Simulation summary

crystal	case	method	remark	result
the aqueous cleavage of the Si-O bond of Si(CH3)2(OH)-OH (a cluster model of a low-k organosilicate) by acid hydrolysis with H3O⁺	3 further explicit waters, etchant at 1 mol/L, associative path	r2SCAN-D4/SMD//B3LYP-D4	this method missed its lab check; probably too high, as the hydronium must stay beside the bond	G_rel of the reactant complex (RC) at 25 °C, with the infinitely separated reactants set to zero 22.8 kJ mol⁻¹; Gibbs energy of the addition intermediate at 25 °C measured from the isolated reactants 75.0 kJ mol⁻¹; Gibbs energy ΔG of the post-reactive complex relative to the reactants at infinite separation (25 °C) 22.0 kJ mol⁻¹
breaking of the Si-Si bond in the anionic cluster Si(OH)3-SiH2BH3⁻ by HF2⁻ in water (B-doped silicon modelled as a cluster)	with 3 extra explicit water molecules and 1 M etchant, via an associative route	r2SCAN-D4/SMD//B3LYP-D4	this method missed its lab check; continuum solvation is poor at so high a charge	G_rel of the reactant complex (RC) at 25 °C, with the infinitely separated reactants set to zero 6.6 kJ mol⁻¹; free energy of the Si–F bond-forming transition state TS1 relative to the isolated reactants at 25 °C 56.2 kJ mol⁻¹; Gibbs energy of the addition intermediate at 25 °C measured from the isolated reactants 47.9 kJ mol⁻¹; ΔG(TS2) vs. separated reactants (Si-Si breaks, H transfer, 25 °C) 114.2 kJ mol⁻¹; Gibbs energy ΔG of the post-reactive complex relative to the reactants at infinite separation (25 °C) -117.8 kJ mol⁻¹
aqueous etch step in which water, assisted by NH3, cleaves the Si-Si bond of the Si cluster model SiHF2-SiH3	with 3 extra explicit water molecules and 1 M etchant, via an associative route	ωB97M-V/SMD//B3LYP-D4	this method missed its lab check	G_rel of the reactant complex (RC) at 25 °C, with the infinitely separated reactants set to zero 25.1 kJ mol⁻¹; free energy of activation from the separated reactants to the first transition state at 25 °C (Si–O bond formation with 2 hydrogen transfers) 27.4 kJ mol⁻¹; Gibbs free energy of the first intermediate (adduct) relative to the separated reactants at 25 °C -23.7 kJ mol⁻¹; relative Gibbs energy of TS2 (Si-Si cleavage, 25 °C, separated reactants = 0) 30.1 kJ mol⁻¹; ΔG of the second intermediate vs. separated reactants (bond broken, new group bound to the center, 25 °C) 16.5 kJ mol⁻¹; free energy at 25 °C of the third activated complex (2 hydrogen transfers) with the separated reactants taken as zero 24.6 kJ mol⁻¹
splitting of the silicon model compound Si(SiH3)F2-SiH3 at the Si-Si bond by the HF2⁻ anion in water	with 4 extra explicit water molecules and 1 M etchant, via an associative route	ωB97M-V/C-PCM//B3LYP-D4	this method missed its lab check	G_rel of the reactant complex (RC) at 25 °C, with the infinitely separated reactants set to zero 19.6 kJ mol⁻¹; Gibbs free energy of the first intermediate (adduct) relative to the separated reactants at 25 °C -1.5 kJ mol⁻¹; G_rel of the second TS (H transfer and Si–F bond formation, 25 °C, zero at the isolated reactants) 29.1 kJ mol⁻¹; Gibbs energy ΔG of the 2nd intermediate (addition complex) relative to the infinitely separated reactants at 25 °C 22.0 kJ mol⁻¹; G(TS3) − G(separated reactants), Si–Si breaks, 25 °C 58.4 kJ mol⁻¹; relative Gibbs energy of IM3 at 25 °C (bond broken, new group bound to the center, separated reactants = 0) 29.3 kJ mol⁻¹
aqueous cleavage of the Si-Si bond of Si(OH)-Si at a corner of a ten-atom cage cut from silicon and capped with H, as on a (111) face (a cluster model of silicon) by F⁻ with NH4⁺	extra explicit H2O: 3, etchant: 1 mol/L, preassociated, mechanism: associative	ωB97M-V/SMD//B3LYP-D4	this method missed its lab check	G_rel of the reactant complex (RC) at 25 °C, with the infinitely separated reactants set to zero 16.5 kJ mol⁻¹; free energy of the Si–F bond-forming transition state TS1 relative to the isolated reactants at 25 °C 48.8 kJ mol⁻¹; Gibbs free energy of the first intermediate (adduct) relative to the separated reactants at 25 °C 33.7 kJ mol⁻¹; ΔG of the second intermediate vs. separated reactants (bond broken, new group bound to the center, 25 °C) 44.3 kJ mol⁻¹; relative Gibbs energy of the third transition state (hydrogen transfer, 25 °C, separated reactants = 0) 68.2 kJ mol⁻¹; Gibbs energy ΔG of the post-reactive complex relative to the reactants at infinite separation (25 °C) -47.2 kJ mol⁻¹
reaction in which Br2 in water oxidizes the aluminum–arsenic bond of the AlAs model cluster Al(OH)2(H2O)-AsH2	multistep oxidation in 1 M etchant with 3 extra explicit solvent waters	PBE0-D3(BJ)/SMD//B3LYP-D4	this method missed its lab check; includes the metal's uptake of water; the metal may hold too few waters	G_rel of the reactant complex (RC) at 25 °C, with the infinitely separated reactants set to zero -3.6 kJ mol⁻¹; G(INT1) − G(separated reactants), intact bond, split oxidant, metal with no new group other than water, 25 °C -205.3 kJ mol⁻¹; ΔG_rel of the 2nd intermediate vs. free reactants (intact bond, cleaved oxidant, only water or nothing newly bound to the metal), 25 °C -207.0 kJ mol⁻¹; free energy at 25 °C of the third activated complex (cleavage of the Al-As bond) with the separated reactants taken as zero -206.4 kJ mol⁻¹; Gibbs energy ΔG of the post-reactive complex relative to the reactants at infinite separation (25 °C) -278.9 kJ mol⁻¹
cleavage of the Sn–O bond by aqueous F⁻ in the Sn(OH)F2-OSn(OH)3 cluster model of SnO2	3 additional explicit H₂O, etchant at 1 mol L⁻¹, path starting with binding of the new group at the metal center	r2SCAN-D4/SMD//B3LYP-D4	this method missed its lab check; includes the metal's uptake of water; the metal may hold too few waters; forms with a further bridge, which can be much lower, were left out	G_rel of the reactant complex (RC) at 25 °C, with the infinitely separated reactants set to zero -142.9 kJ mol⁻¹; G(intermediate) − G(separated reactants) at 25 °C (bond intact, new non-aqua ligand on the metal) -188.7 kJ mol⁻¹; ΔG‡(TS2) with respect to the separated reactants for Sn–O bond scission at 25 °C -117.6 kJ mol⁻¹; Gibbs energy ΔG of the post-reactive complex relative to the reactants at infinite separation (25 °C) -146.2 kJ mol⁻¹
the aqueous cleavage of the Si-O bond of Si(OH)3-OH by H3PO4 with H3O⁺	3 further explicit waters, etchant at 1 mol/L, its parts already together, associative path	r2SCAN-D4/SMD//B3LYP-D4	this method missed its lab check	G_rel of the reactant complex (RC) at 25 °C, with the infinitely separated reactants set to zero 17.6 kJ mol⁻¹; free energy of the Si–O bond-forming transition state TS1 relative to the isolated reactants at 25 °C 50.7 kJ mol⁻¹; ΔG‡(TS2) with respect to the separated reactants for Si–O bond scission at 25 °C 54.2 kJ mol⁻¹; Gibbs energy ΔG of the post-reactive complex relative to the reactants at infinite separation (25 °C) 17.6 kJ mol⁻¹
aqueous cleavage of the In-O bond of In(OH)2(H2O)-OGa(OH)2(H2O) (a cluster model of an oxide of In, Ga, Zn or Sn, such as IGZO or ITO) by F⁻	3 additional explicit H₂O, etchant at 1 mol L⁻¹, path starting with binding of the new group at the metal center	LC-ωPBE-D3(BJ)/SMD//B3LYP-D4	this method missed its lab check; includes the metal's uptake of water; the metal may hold too few waters; forms with a further bridge, which can be much lower, were left out	G_rel of the reactant complex (RC) at 25 °C, with the infinitely separated reactants set to zero -23.1 kJ mol⁻¹; free energy of the In–F bond-forming transition state TS1 relative to the isolated reactants at 25 °C 0.8 kJ mol⁻¹; Gibbs energy ΔG of the post-reactive complex relative to the reactants at infinite separation (25 °C) -19.6 kJ mol⁻¹
aqueous cleavage of the Si-O bond of Si(CH=CH2)(CH3)2-OSiH3 (a cluster model of a silylated oxide or low-k film) by acid hydrolysis with H3O⁺	3 more waters included explicitly, 1 mol dm⁻³ etchant, proceeds directly with no adduct	ωB97M-V/SMD//B3LYP-D4	this method missed its lab check; probably too high, as the hydronium must stay beside the bond	G_rel of the reactant complex (RC) at 25 °C, with the infinitely separated reactants set to zero 33.2 kJ mol⁻¹; G_rel(TS) referenced to separated reactants, Si-O bond making, Si-O bond breaking plus H transfer, 25 °C 91.3 kJ mol⁻¹; Gibbs energy ΔG of the post-reactive complex relative to the reactants at infinite separation (25 °C) 45.7 kJ mol⁻¹
cleavage of the Si–N bond of the silicon nitride cluster model SiF3-N(SiH3)2 by H3PO4 in aqueous solution	cluster-continuum, 1 added explicit waters, etchant at 1 M, addition–elimination via an adduct	ωB97M-V/C-PCM//B3LYP-D4	this method missed its lab check	G_rel of the reactant complex (RC) at 25 °C, with the infinitely separated reactants set to zero 30.0 kJ mol⁻¹; free energy of the Si–O bond-forming transition state TS1 relative to the isolated reactants at 25 °C 31.3 kJ mol⁻¹; Gibbs free energy of the first intermediate (adduct) relative to the separated reactants at 25 °C 18.8 kJ mol⁻¹; G(TS2) − G(separated reactants) for H transfer at 25 °C 47.1 kJ mol⁻¹; Gibbs energy ΔG of the 2nd intermediate (addition complex) relative to the infinitely separated reactants at 25 °C 21.0 kJ mol⁻¹; free energy at 25 °C of the third activated complex (cleavage of the Si-N bond) with the separated reactants taken as zero 34.8 kJ mol⁻¹
aqueous Ge(OH)3-OGe(OH)3 + HF reaction (Ge–O cleavage, GeO2 cluster model)	no added explicit waters, c(etchant) = 1 mol dm⁻³, via an associative pathway	ωB97M-V/SMD//B3LYP-D4	this method missed its lab check	G_rel of the reactant complex (RC) at 25 °C, with the infinitely separated reactants set to zero -0.5 kJ mol⁻¹; ΔG‡(TS1) vs. separated reactants (Ge–F formation + H transfer, 25 °C) 48.3 kJ mol⁻¹; Gibbs energy of the addition intermediate at 25 °C measured from the isolated reactants -10.6 kJ mol⁻¹; free-energy change from the separated reactants to the second transition state (Ge–O bond scission accompanied by hydrogen transfer) at 25 °C 63.2 kJ mol⁻¹; Gibbs energy ΔG of the post-reactive complex relative to the reactants at infinite separation (25 °C) -3.8 kJ mol⁻¹
oxidation of the Si–H bond in SiH2(OH)-H by HO2⁻ in water	multistep oxidation in 1 M etchant with 3 extra explicit solvent waters	ωB97M-V/C-PCM//B3LYP-D4	this method missed its lab check	G_rel of the reactant complex (RC) at 25 °C, with the infinitely separated reactants set to zero -15.3 kJ mol⁻¹; free energy of the Si–O bond-forming transition state TS1 relative to the isolated reactants at 25 °C 15.4 kJ mol⁻¹; Gibbs energy of the addition intermediate at 25 °C measured from the isolated reactants -13.2 kJ mol⁻¹; Gibbs energy at 25 °C of the second activated complex (formation of H–O, scission of Si–H and O–O, transfer of hydrogen) taking the separated reactants as zero 46.5 kJ mol⁻¹; Gibbs energy ΔG of the post-reactive complex relative to the reactants at infinite separation (25 °C) -449.1 kJ mol⁻¹
aqueous Ti(OH)3-OTi(OH)3 + H2SO4 reaction (Ti–O cleavage, TiO2 cluster model)	3 extra explicit H2O, [preassociated etchant] = 1 M, via initial coordination of the entering group to the metal	r2SCAN-D4/SMD//B3LYP-D4	this method missed its lab check; includes the metal's uptake of water; the metal may hold too few waters; forms with a further bridge, which can be much lower, were left out	G_rel of the reactant complex (RC) at 25 °C, with the infinitely separated reactants set to zero -36.1 kJ mol⁻¹; G(first intermediate) − G(separated reactants) at 25 °C (intermediate with the bond intact and a new non-water group on the metal) -50.3 kJ mol⁻¹; G(TS2) − G(separated reactants) for H transfer at 25 °C -34.9 kJ mol⁻¹; ΔG(separated reactants → Int2) at 25 °C, with the bond still intact and a new ligand other than water on the metal -35.3 kJ mol⁻¹; free energy at 25 °C of the third activated complex (cleavage of the Ti-O bond) with the separated reactants taken as zero -13.8 kJ mol⁻¹; Gibbs energy ΔG of the post-reactive complex relative to the reactants at infinite separation (25 °C) -22.1 kJ mol⁻¹
Si-C scission of SiF3-CH2Cl by OH⁻ in water, modelling a low-k film before or after plasma exposure	with 3 extra explicit water molecules and 1 M etchant, via an associative route	ωB97M-V/SMD//B3LYP-D4	this method missed its lab check	G_rel of the reactant complex (RC) at 25 °C, with the infinitely separated reactants set to zero 31.6 kJ mol⁻¹; Gibbs free energy of the first intermediate (adduct) relative to the separated reactants at 25 °C -70.2 kJ mol⁻¹; Gibbs free energy of TS2 (Si–O bond formation) relative to the separated reactants at 25 °C -41.1 kJ mol⁻¹; Gibbs energy ΔG of the 2nd intermediate (addition complex) relative to the infinitely separated reactants at 25 °C -44.5 kJ mol⁻¹; free energy of transition state 3 relative to the isolated reactants, Si-C rupture and H transfer, 25 °C 55.2 kJ mol⁻¹; Gibbs energy ΔG of the post-reactive complex relative to the reactants at infinite separation (25 °C) -173.2 kJ mol⁻¹
aqueous cleavage of the Si-Si bond of Si(OH)-Si at a corner of a ten-atom cage cut from silicon and capped with H, as on a (111) face (a cluster model of silicon) by water (helped by H3PO4)	with 3 extra explicit water molecules and 1 M etchant, via an associative route	r2SCAN-D4/SMD//B3LYP-D4	this method missed its lab check	G_rel of the reactant complex (RC) at 25 °C, with the infinitely separated reactants set to zero 3.1 kJ mol⁻¹; ΔG‡(TS1) vs. separated reactants (Si–O formation + H transfer, 25 °C) 83.7 kJ mol⁻¹; Gibbs free energy of the first intermediate (adduct) relative to the separated reactants at 25 °C 82.6 kJ mol⁻¹; ΔG of the second intermediate vs. separated reactants (bond broken, new group bound to the center, 25 °C) 91.7 kJ mol⁻¹; Gibbs energy ΔG of the post-reactive complex relative to the reactants at infinite separation (25 °C) -46.9 kJ mol⁻¹